Calculated properties

PBEsol on HSE06 geometries gives the complex formed by a Li-on-Ga substitution and a Mn-on-Ga substitution in wurtzite gallium(III) nitride (charge -2, spin 2, about Cs symmetry, nucleus: Ga with 4 N at 1.89 to 1.97 Å, 3.13 Å from the atom with the most spin, mean of 2 alike) a ⁶⁹Ga quadrupolar coupling constant CQ of -20.6 MHz and a ∫(ρ↑ − ρ↓) dV over the atom's Voronoi cell of 0.010 electrons. HSE06 hybrid DFT predicts that the complex formed by a Be-on-Ga substitution and an interstitial Li atom in beta-gallia (charge +1, spin 1/2, on the Ga site with 4 O at a mean 1.84 Å, about Cs symmetry, nucleus: Ga with 6 O at 1.91 to 2.08 Å, 2.08 Å from the atom with the most spin, mean of 2 alike) has a ⁶⁹Ga quadrupolar coupling constant CQ of -10.4 MHz, an EFG asymmetry (Vxx − Vyy)/Vzz of 0.63, a ∫(ρ↑ − ρ↓) dV over the atom's Voronoi cell of -0.006 electrons, an atomic s spin population ρs (PAW sphere) of -0.003 electrons and a p contribution to the site's PAW-sphere spin magnetisation of -0.005 electrons.